| formula | space group | system | functional | remark | energy of substitution [eV] |
|---|---|---|---|---|---|
| VMn3Te8 | - | Ga substituting for Mn in a sheet, 1 in 9 | SevenNet-l3i5 (machine-learned potential) | - | 0.1 |
| Fe6B2Si | Immm | Mn substituting for Fe (10-fold site), 1 in 24 | DFT-r2SCAN | - | -0.1 |
| Ta2TiSi2 | P4/mbm, #127 | Sb on the Si site, substitution level 1/12 | DFT-r2SCAN | - | 2.8 |
| Hg4BiS2Cl5 | P21 | Cd substituting for Hg (site 2 of 4), 1 in 8 | PET-OMat-S (machine-learned potential) | - | -1.0 |
| Cu2HgSiS4 | Pmn21 | Pt substituting for Hg, 1 in 4 | optB86b-vdW | doubtful: it includes the strain energy of another functional's geometry | 1.1 |
| Mo3Ti5N4 | Pmm2, #25 | Bi on the Mo site (site 1 of 3), substitution level 1/6 | TM | doubtful: it includes the strain energy of another functional's geometry | 3.5 |
| BiNbO4 | P-1 | Au substituting for Nb (site 1 of 2), 1 in 4 | DFT-HSE06 | - | 12.0 |
| Ta2Si | I4/mcm, #140 | Ti on the Si site, substitution level 1/8 | r²SCAN+SOC | doubtful: it includes the strain energy of another functional's geometry | 3.3 |
| CoCaSi | P4/nmm, #129 | Mn on the Co site, substitution level 1/8 | PET-OMat-S (machine-learned potential) | - | 0.4 |
| CaY2Cu | P4/mmm | Li substituting for Cu, 1 in 8 | r²SCAN+SOC | doubtful: it includes the strain energy of another functional's geometry | 0.8 |
| 4Hb-TaS2 | - | Sn on the Ta site (site 2 of 2), substitution level 1/12 | r²SCAN+D3(BJ) | - | 4.3 |
| Zn8Ag2Ir | Immm, #71 | Pt on the Ag site, substitution level 1/8 | DFT-r2SCAN | - | -1.7 |